Simulation summary

the reaction Ti(CH3CH(CH3)O)(NH)* + H* → Ti(NH)* + CH3CH(CH3)OH* on N/Ti-terminated TiN(100) was studied in optB88-vdW//rev-vdW-DF2 (remark: this method puts whole depositions too far uphill), where its energy of reaction with all species adsorbed separately equals 1.97 eV. The reaction HfCp(OMe)3 → HfC8H14O3(H)* (in which the surface's O-H bond parts, with what it took from the surface in brackets; HfCp(OMe)3 = (cyclopentadienyl)trimethoxohafnium) on amorphous Ta2O5 with 4.7 OH per nm² (1.27 nm² cell) was studied in ωB97M-V//r2SCAN+rVV10 (remark: r2SCAN+rVV10 missed its lab check on barriers; from a constrained structure, not a true saddle; one patch of a glass that a learned potential made; the slab has a lower form), where its energy of the transition state with respect to the separated reactants equals -2.15 eV. Nb at a substitutional site in Si (charge 0, spin 1/2, about D2d symmetry, nucleus: Nb with 4 Si at 2.51 to 2.52 Å, part of the defect and with the most spin) was studied in PBEsol on HSE06 geometries, where its atomic spin population (Voronoi partitioning) equals 0.667 electrons. Within PBEsol on rescaled r2SCAN geometries, the V_Ti–O complex in tetragonal TiAl (space group No. 123) (O coordination: 2 Al + 3 Ti) (remark: not checked against measurements; run without spin, though r2SCAN would give the crystal moments) is found to have a binding energy of interstitial oxygen to the vacancy excluding ZPE (positive for attraction) of 0.43 eV and a trapping energy of interstitial oxygen at the vacancy (positive if trapping is favourable, including r2SCAN zero-point energy) of 0.45 eV. The (501) surface of Mo (space group Im-3m) (unreconstructed, vicinal to (100)) was studied in DFT (PBEsol) (remark: not checked against measurements), where its surface formation energy equals 3.55 J/m^2. When Mo (bcc, Im-3m) is measured, the mean surface energy is 2.2 J/m². Within r2SCAN+rVV10, wurtzite Al0.83Sc0.17N with Gd on 2.08% of the cation sites (stress-free, one quasi-random Al39Sc8GdN48 cell, single domain) (remark: this method missed its lab check) is found to have a d33 of 10.5 pm/V, a d31 of -4.1 pm/V, a d15 of -3.1 pm/V and a piezoelectric strain coefficient d33,f of a laterally clamped film, along c of 6.86 pm/V. Within harmonic transition-state theory on rev-vdW-DF2, CH2CHC* → CHCHC* + H* on the Al-terminated RuAl(100) surface (remark: this method missed its lab check on barriers) is found to have a log10 of the forward rate coefficient in s⁻¹ at 200 °C of 1.2, a log10 of the forward rate coefficient in s⁻¹ at 300 °C of 3.3, a log10 of the forward rate coefficient in s⁻¹ at 400 °C of 4.7 and a log10 of the reverse rate constant in s⁻¹ at 300 °C, per site at unit coverages of 6.3. An O atom (of a hydroxyl; neighbours Ga at 1.90 Å (which has 4 O), Zn at 2.04 Å (4 O); H at 0.981 Å; 0.98 Å from the defect) at interstitial H (charge +1; as a hydroxyl; nearest metals Ga at 2.4 Å, Zn at 2.6 Å, In at 2.6 Å, Ga at 3.1 Å and Ga at 3.5 Å) in amorphous 1:1:4 indium-gallium-zinc oxide (1 eV smearing, energy calibration from the experimental ZnO peak position) was studied in r2SCAN with half a core hole (remark: not checked against measurements; a learned potential made the glass), where its absolute height of the 1st of 2 peaks in the oxygen K-edge absorption spectrum equals 1.55 Mb and its oxygen K-edge photoabsorption cross section at peak 2 of 2 equals 0.44 Mb. An O atom (bonded to 1 H at 1.02 Å, 1 Si at 1.67 Å and 1 In at 2.14 Å; bonded to the added H; 1.3 Å into the amorphous SiO2 from the interface) at an O vacancy with added 2 H (charge +4; 0.8 Å into the amorphous SiO2 from the interface) in a stack of amorphous SiO2 on amorphous InGaZnO4 was studied in HSE06 hybrid DFT (remark: one small model of the interface; includes a wider rearrangement of the stack; the passivant doesn't stay bonded at the defect), where its IAO partial charge on O in the ground state equals -0.77 e. Within r2SCAN with spin–orbit coupling, orthorhombic Y2Pt (space group No. 62) (r2SCAN cell and atomic positions, with c > a > b) is found to have a Sharvin conductance per unit area through the (111) plane of 0.340 ×10¹⁵ S/m². one Cs atom on free-standing pristine monolayer 1T-TiS2 was studied in rev-vdW-DF2 on r2SCAN+rVV10 geometries (remark: the same calculation in r2SCAN+rVV10 missed its lab check), where its adsorption energy at the most stable site, relative to the isolated atom (positive = bound) equals 3.40 eV and its saddle-point energy for permeation relative to the free atom equals 4.12 eV. Pca2_1 ZrO2:(La,Ti) with 12.5% La and 6.25% Ti on the cation sublattice and 3.12% charge-compensating V_O on the O sublattice (zero pressure, one Zr26La4Ti2O62 SQS) was studied in r2SCAN meta-GGA (remark: the polar phase is strongly distorted; linear only in small fields), where its average low-frequency dielectric constant at constant strain equals 38.7, its ε_11^S (static, a = long axis) equals 25.8, its static relative permittivity ε_r along the b axis at constant strain equals 37.9 and its clamped static relative permittivity along the polar axis c equals 52.2. MoCl5 adsorbed on a full inhibitor layer of butanethiol (bound by BuSH → C4H9S* + H*; 5.1 per nm²), less one molecule per cell, on clean C54-TiSi2(001) (slab cell with a surface area of 1.57 nm²) was studied in transition-state theory on optB88-vdW//r2SCAN+rVV10 (remark: not checked against measurements; the slab has a lower form; with estimated vibrations), where its activation energy of non-dissociative desorption at 400 °C (Arrhenius) equals 1.76 eV, its log10 of the molecular desorption rate constant in s⁻¹ at 250 °C equals 0.4, its log10 of the molecular desorption rate constant in s⁻¹ at 400 °C equals 4.3 and its log10 of the molecular desorption rate constant in s⁻¹ at 550 °C equals 6.6. γ-TiCu (space group No. 129) was studied in RPBE + Boltzmann transport (remark: the same calculation in r2SCAN missed its lab check), where its ρ_a(295 K), phonon-limited equals 17.2 μΩ·cm, its electron-phonon resistivity at 295 K along [001] equals 23.8 μΩ·cm and its phonon-limited electrical resistivity at 295 K, averaged over directions equals 18.9 μΩ·cm. Within DD-RSH-CAM, a Mg atom occupying a Ge lattice site in cristobalite-like GeSe2 (space group No. 122) (remark: a further charge may be stable) is found to have a most positive thermodynamically stable charge state of 0.00 e and a lowest stable charge state of -2 e. an isolated system of one neutral beryllium atom and one neutral bismuth atom (lowest-lying state found, measured from the free-atom dissociation limit) was studied in scalar-relativistic Hartree-Fock (remark: not checked against measurements), where its interatomic potential at 0.45 Å equals 783.3 eV, its interatomic potential at 0.5 Å equals 587.5 eV, its interatomic potential at 0.6 Å equals 348.9 eV and its interatomic potential at 0.7 Å equals 211.5 eV. SiH3OC(CH3)(CHC(CH3)(O))(a) → SiH2OC(CH3)(CHC(CH3)(O))(a) + H(a) on CoSi2 (111) with Si termination was studied in harmonic transition-state theory on rev-vdW-DF2 (remark: this method missed its lab check on barriers; the saddle is mainly another motion than the bond's breaking), where its log10 of the reverse rate constant in s⁻¹ at 300 °C, per site at unit coverages equals 0.8 and its log10 γ at 300 °C, γ = reaction probability per gas-surface collision equals -0.1. Within PBE0-D3(BJ)/SMD//B3LYP-D4, the HF-assisted hydrolysis of the Si–Si bond in the silicon cluster model Si(SiH3)F2-SiH3 in aqueous solution (3 added explicit waters, c(etchant) = 1 mol/L, along the associative path) (remark: this method missed its lab check; the change with temperature is unreliable) is found to have a per-bond log10 TST rate (rate in s⁻¹) for 1 M etchant at T = 80 °C of -2.8. Within LAK ΔSCF on r2SCAN geometries, an In atom (with a share of the trapped electrons; neighbours O at 2.09, 2.22, 2.27, 2.39 and 2.43 Å; nearest metal In at 2.84 Å; 3.17 Å from the defect) at interstitial H (charge -1; as a hydroxyl; nearest metals Ga at 2.3 Å, Ga at 2.3 Å, Zn at 2.4 Å, Zn at 2.5 Å and In at 3.2 Å) in InGaZnO4 quenched into the amorphous state at 270 K ps⁻¹ (remark: not checked against measurements; a learned potential made the glass; metals trap two of the electrons, and in HSE06 such forms are almost never as stable as charge +1; includes a lasting rearrangement of the glass; without the cell's charged background, about 0.2 eV higher per unit of positive charge) is found to have an In 3d core-level binding energy shift relative to the In average in the defect-free film of -0.30 eV. Within transition-state theory on optB88-vdW//r2SCAN+rVV10 (no better than guessing on published processes), the initial uptake of bis(2,4-dimethylpentadienyl)ruthenium with no inhibitor on bare Mo(110) surface relative to amorphous SiO2 with 4.1 OH nm⁻² (precursor partial pressure 10 Pa) (remark: r2SCAN+rVV10 missed its lab check on sticking probabilities; first steps on ideal surfaces, not a film's selectivity; one patch of a glass that a learned potential made; the limits are for a further step that takes 1 s or no time; the slab has a lower form; this approach missed its lab check on selectivity; uptake on Mo(110) may be too high; uptake on SiO2 is rough) is found to have a lower bound on the base-10 logarithm of the uptake rate on Mo(110) relative to SiO2 at 150 °C of 0.0 and an upper limit of log10(R_Mo(110)/R_SiO2) for uptake at 150 °C of 6.0. Within B2GP-PLYP-D3(BJ)//ωB97X-D3(BJ), the gas-phase ion-pair formation e⁻ + SiCl2(OiPr) → SiCl2⁻ + OiPr⁺ (rearranged) + e⁻ (remark: not checked against measurements) is found to have an E_th (thermochemical, 0 K) of 7.64 eV. One Ar atom in OSG (SiCOH) with a Si-CH2-Si to Si-O-Si ratio of 1:3 (Si32C16O48H32 cell) (lowest-energy solute site in one amorphous cell, centred 2.8 Å from the nearest atom of the solute-free host, minimum solute–host separation r(Ar–H) = 2.83 Å) was studied in r2SCAN on r2SCAN+rVV10 geometries (remark: not checked against measurements; the glass is a bond-switching model), where its dissolution energy (referenced to the free gas, negative if favorable) equals -0.08 eV. Within binary-encounter-Bethe (BEB) theory on Hartree-Fock orbitals with an ωB97M-V threshold, gaseous Se(OH) (name: hydroxoselenium) (remark: not checked against measurements) is found to have an electron-impact ionization rate constant (Maxwellian EEDF, T_e = 2 eV) of 2.5e-16 m³/s, an electron-impact ionization rate constant (Maxwellian EEDF, T_e = 3 eV) of 1.7e-15 m³/s, an electron-impact ionization rate constant (Maxwellian EEDF, T_e = 5 eV) of 9.6e-15 m³/s and an electron-impact ionization rate constant (Maxwellian EEDF, T_e = 10 eV) of 4.4e-14 m³/s. BEt3 adsorbed on hydroxylated α-Al2O3(0001), with 15.3 bridging OH per nm² (molecularly adsorbed at 0.73 per nm²) was studied in ωB97M-V//r2SCAN+rVV10 (remark: not checked against measurements), where its binding energy to the surface (negative if bound) equals -0.81 eV. Within PBE0-D3(BJ)//ωB97X-D3(BJ), SiH2Cl2 + AlI3 → SiH2ClI + AlClI2 (gas-phase ligand exchange) (remark: not checked against measurements) is found to have an activation enthalpy ΔH‡ at 298 K for the singlet pathway from isolated reactants of 30.7 kJ/mol. cubic Ir (space group No. 225) (uniaxial tension along [100] superimposed on a constant hydrostatic tensile stress of 2 GPa, other stress components relaxed, stress and strain relative to the hydrostatic state) was studied in r2SCAN meta-GGA (remark: past the first instability in r2SCAN), where its ΔH at tensile strain ε = 27.5% equals 871.2 meV per atom and its ΔH at tensile strain ε = 30% equals 968.6 meV per atom. Within one-shot HSE06 on r2SCAN+rVV10 orbitals and geometries, a slab model of the orthorhombic Pca21 HfO2 (010) surface (free-standing, 6 cation layers) (polar axis ∥ c, double-sided HCl adsorption at 1 per 26 Å² per face) (remark: not checked against measurements; sensitive to the arrangement of H; the k-mesh can miss a band edge) is found to have an ionization energy averaged over both surfaces of 8.88 eV, an EA (average of both surfaces) of 3.14 eV and a theoretical VBM–CBM gap (counting any surface states) of 5.75 eV. Within transition-state theory on r2SCAN+rVV10, the reaction Ge-H* + AsH3 → Ge-AsH2* + H2 on dimerized (100) face of Si0.5Ge0.5 (2×1 reconstruction, every dimer atom singly H-terminated) (cell footprint 1.22 nm², gas pressure set to 10 Pa) (remark: this method missed its lab check on sticking probabilities; one random arrangement of the alloy; with estimated vibrations) is found to have an Arrhenius activation energy for reaction from the adsorbed state (250 °C) of 1.82 eV, a log10 A (s⁻¹), reaction from the adsorbed state, 250 °C of 12.1, a log10[k(250 °C)/s⁻¹] for the adsorbed precursor state reacting of -5.4, a decadic logarithm of the reverse reaction rate constant, k in s⁻¹, at 250 °C of -6.2 and a log10 of the reactive uptake coefficient at 250 °C of -18.7. dissociative ionization of gaseous MoCl3I into MoCl2I + Cl⁺ + 2 e⁻ by electron impact was studied in ωB97M-V//ωB97X-D3(BJ) (remark: not checked against measurements), where its E_th (thermochemical, 0 K) equals 16.34 eV. Within ωB97M-V//ωB97X-D3(BJ), NbF5 + Al(C2H5)3 → Nb(C2H5)F4 + Al(C2H5)2F (gas-phase ligand exchange) (remark: not checked against measurements) is found to have an enthalpy change of the reaction at 298 K of -53.5 kJ/mol, a Δ_rG(100 °C, 1 bar) of -61.6 kJ/mol, a Δ_rG(200 °C, 1 bar) of -63.9 kJ/mol, a Δ_rG(300 °C, 1 bar) of -66.3 kJ/mol and a Δ_rG(400 °C, 1 bar) of -68.7 kJ/mol. an interstitial O2 molecule in a-InGaZnO of composition In:Ga:Zn = 1:4:1 (charge -1, as a superoxide ion, with O bonded to Zn at 2.16 Å, and O bonded to Zn at 2.14 Å, In at 2.46 Å) was studied in r2SCAN meta-GGA (remark: a learned potential made the glass), where its internuclear separation of the bonded O–O pair equals 1.323 Å, its highest harmonic frequency from a partial Hessian of the defect atoms only equals 1185 cm-1 and its mean QTAIM charge of those O atoms equals -0.39 e. The reaction O-H* + HfI4 → O-HfI3* + HI on amorphous MoO3 with 4.1 OH/nm² (model of the native oxide on Mo) (slab cell with a surface area of 1.46 nm²) was studied in optB88-vdW//r2SCAN+rVV10 (remark: not checked against measurements; a structure isn't fully relaxed; one patch of a glass that a learned potential made), where its reaction energy from the separated reactants to the separated products equals -0.83 eV and its by-product desorption energy equals 0.49 eV.